First-principles data

compound	case	theory	remark	result
gaseous SbMe2	name: dimethylantimony	B2GP-PLYP-D3(BJ)//ωB97X-D3(BJ)	not checked against measurements	vertical ionization energy 7.52 eV; adiabatic ionization energy 7.48 eV; vertical electron affinity 0.70 eV; adiabatic electron affinity 0.80 eV; anion vertical detachment energy 0.79 eV
gaseous Mn(CO)3	name: tricarbonylmanganese	ωB97M-V//ωB97X-D3(BJ)	not checked against measurements	vertical ionization energy 6.79 eV; vertical electron affinity 0.87 eV
gaseous PHMe	name: hydrido(methyl)phosphorus	B2GP-PLYP-D3(BJ)//ωB97X-D3(BJ)	not checked against measurements	vertical ionization energy 8.84 eV; adiabatic ionization energy 8.69 eV; vertical electron affinity 0.69 eV; adiabatic electron affinity 0.76 eV; anion vertical detachment energy 0.77 eV
gaseous Ge(CH2SiMe3)Cl3	name: trichloro(trimethylsilylmethyl)germane	B2GP-PLYP-D3(BJ)//ωB97X-D3(BJ)	not checked against measurements	vertical ionization energy 10.46 eV; adiabatic ionization energy 9.52 eV; adiabatic electron affinity 1.22 eV; anion vertical detachment energy 3.12 eV